Simulation summary

RhNiAg₄ (No. 47) was studied in DFT (PBEsol), where its B_0 equals 153 GPa.